r2SCAN shifted to the HSE06 gap gives Ba1 Ce1 F8 Na2 (I4̄m2, #119) a refractive index at 589 nm (across c) of 1.55 and a refractive index at 589 nm (along c) of 1.56.

r2SCAN shifted to the HSE06 gap predicts that Ca1 O12 P4 Sn1 (C2/c, #15) has a refractive index at 589 nm (at 59° from a) of 1.65, a refractive index at 589 nm (along b) of 1.66 and a refractive index at 589 nm (at 28° from c) of 1.69.

r2SCAN+rVV10 shifted to the HSE06 gap gives Ag2 Cl8 Rb1 Te1 (P1̄, #2) a refractive index at 589 nm (at 39° from c) of 1.88, a refractive index at 589 nm (at 49° from b) of 1.99 and a refractive index at 589 nm (at 34° from a) of 2.18.

r2SCAN+U shifted to the HSE06 gap gives Mn1 O12 P4 (Pbcn, #60) a refractive index at 589 nm (along a) of 1.79, a refractive index at 589 nm (along b) of 1.75 and a refractive index at 589 nm (along c) of 1.91.

r2SCAN+rVV10 shifted to the HSE06 gap predicts that Ba2GeTe2F2 (P-4m2) has a refractive index at 589 nm (across c) of 3.43 and a refractive index at 589 nm (along c) of 3.05.

r2SCAN+U+rVV10 shifted to the HSE06 gap gives F5 Mn1 (P2₁, #4) a refractive index at 589 nm (at 12° from a) of 2.12, a refractive index at 589 nm (at 18° from c) of 2.25 and a refractive index at 589 nm (along b) of 2.64.

r2SCAN shifted to the HSE06 gap gives Ba1 La2 O4 (Cmcm, #63) a refractive index at 589 nm (along a) of 2.03, a refractive index at 589 nm (along b) of 2.03 and a refractive index at 589 nm (along c) of 1.98.

r2SCAN shifted to the HSE06 gap gives Li2 Mg1 O4 Pb1 (I4̄m2, #119) a refractive index at 589 nm (across c) of 2.10 and a refractive index at 589 nm (along c) of 2.19.